First-principles data

crystal & space group & system & theory & remark & result \\
\hline
IrCr2B2 & Pnnm & (010) face, terminated by B over Ir & DFT-r2SCAN & - & sphere-integrated magnetic moment of the topmost chromium atoms 2.36 μB \\
MoWO4 & P-1 & (001) face, terminated by O over O and Mo & DFT-r2SCAN & - & out-of-plane displacement of outer oxygen atoms (positive away from the slab centre) -0.12 angstrom \\
tetragonal TiSrO3 & - & migration of the chlorine interstitial, charge state +1 & DFT-HSE06 & In earlier runs, with structures that HSE06 relaxed itself, its barrier was 1.65 eV, so r2SCAN's may not suit this or the later methods; this method missed its lab check & migration energy Em for 3D transport 1.47 eV \\
RuMgO4 & Pnc2 & (100) face, terminated by O over O and Ru & DFT-r2SCAN & - & vacuum work function 7.5 eV \\
ZnMgO2 & P3m1 & thulium-for-zinc substitution, at the allowed chemical potentials that minimize its formation energy & r2SCAN with HSE06 band edges & - & charge-state +1 formation energy (EF at the VB maximum) -1.73 eV; charge-state 0 formation energy (EF at the VB maximum) 1.73 eV \\
Sr6SeS5 & C2/m & interstitial S & r2SCAN+rVV10 with HSE06 band edges & - & ε(0/+1) − Ev 0.33 eV; Ec − ε(0/+1) 3.02 eV; ε(-2/0) − Ev 3.20 eV; Ec − ε(-2/0) 0.16 eV \\
2H delafossite CoAgO2 & - & lithium interstitial defect, at the allowed chemical potentials that minimize its formation energy & r2SCAN with HSE06 band edges & - & midgap formation energy 2.27 eV \\
Ti2HfCaO7 & P-1 & promethium-for-calcium substitution, 2i, frac. coords. 0.25 0.5 0.5, growth conditions minimizing the defect's E_form & r2SCAN with HSE06 band edges & further charges may be stable & charge-state +1 formation energy (EF at the VB maximum) -4.01 eV \\
Ba3MgSb2O9 & P63/mmc & K on Ba's site, site 4f at 1/3 2/3 0.09 & r2SCAN with HSE06 band edges & further charges may be stable & number of unpaired electrons (q = 0) 1; number of unpaired electrons (q = -1) 0.00 \\
SnBeAsP & I2_12_12_1 & tin vacancy, at the allowed chemical potentials that minimize its formation energy & r2SCAN with HSE06 band edges & - & midgap formation energy 1.96 eV \\
CaH2P2O7 & C2/c & yttrium-for-calcium substitution & DFT-HSE06 & - & ε(-1/+1) − Ev 5.54 eV; Ec − ε(-1/+1) 2.16 eV \\
ZB InP & - & pair made of the indium vacancy and a nitrogen-for-phosphorus substitution & DFT-HSE06 & N_P–v_In(+1) can rearrange into a lower defect; the host may rearrange around N_P–v_In(+1); N_P–v_In(0) can rearrange into a lower defect; the host may rearrange around N_P–v_In(0); N_P–v_In can rearrange into a lower defect & metastable ε(0/+1) − Ev 1.06 eV; metastable Ec − ε(0/+1) 0.29 eV \\